First-principles data

Heusler Fe2TiSi by r2SCAN meta-GGA → absolute ratio of negative- to positive-Grüneisen mode contributions to thermal expansion at 300 K, calculated with r²SCAN 0.00 %, direction-averaged CLTE at 300 K (full QHA with r2SCAN) 6.7 ppm/K, (∂P/∂T)_V (high-T limit, r2SCAN) 5.71 MPa/K
Mg2Si2As3P (C2, #5) by r2SCAN meta-GGA → absolute ratio of negative- to positive-Grüneisen mode contributions to thermal expansion at 300 K, calculated with r²SCAN 22 %, direction-averaged CLTE at 300 K (full QHA with r2SCAN) 4.8 ppm/K, largest principal value of the r²SCAN thermal expansion tensor at 300 K 9.1 ppm/K, minimum principal CTE α_min at 300 K (r2SCAN) -3.6 ppm/K, coefficient of linear thermal expansion α along the lowest-expansion axis (300 K, r²SCAN) -3.6 ppm/K
InSCl (Pmmn, #59) by r2SCAN+rVV10 → absolute ratio of negative- to positive-Grüneisen mode contributions to thermal expansion at 300 K, calculated with r²SCAN 0.00 %
Sc2InAl2 (Cmmm, #65) by r2SCAN meta-GGA → absolute ratio of negative- to positive-Grüneisen mode contributions to thermal expansion at 300 K, calculated with r²SCAN 0.00 %, direction-averaged CLTE at 300 K (full QHA with r2SCAN) 13.0 ppm/K
Ti2Pd2Au (Cmcm, #63) by r2SCAN meta-GGA → absolute ratio of negative- to positive-Grüneisen mode contributions to thermal expansion at 300 K, calculated with r²SCAN 0.00 %, direction-averaged CLTE at 300 K (full QHA with r2SCAN) 12.7 ppm/K
TiNb2C2 (C2/c, #15) by r2SCAN meta-GGA → absolute ratio of negative- to positive-Grüneisen mode contributions to thermal expansion at 300 K, calculated with r²SCAN 2 %, direction-averaged CLTE at 300 K (full QHA with r2SCAN) 4.8 ppm/K
DyTaN2 (Pnma) by r2SCAN meta-GGA → absolute ratio of negative- to positive-Grüneisen mode contributions to thermal expansion at 300 K, calculated with r²SCAN 0.00 %, direction-averaged CLTE at 300 K (full QHA with r2SCAN) 6.3 ppm/K
Heusler Co2FeGa by r2SCAN meta-GGA → absolute ratio of negative- to positive-Grüneisen mode contributions to thermal expansion at 300 K, calculated with r²SCAN 0.00 %, direction-averaged CLTE at 300 K (full QHA with r2SCAN) 11.2 ppm/K